Computed values

Calculations on an ordered monolayer of the thiol C12H26S (R-SH → RS* + ½ H2, R = dodecyl) on pristine (110) facet of Nb (surface density 3.72 molecules per nm², 2 in each cell) with BEEF-vdW on rev-vdW-DF2 geometries (remark: this kind of calculation missed its lab check; such changes were mostly too negative) yield a work function shift ΔΦ on coating of -1.79 eV.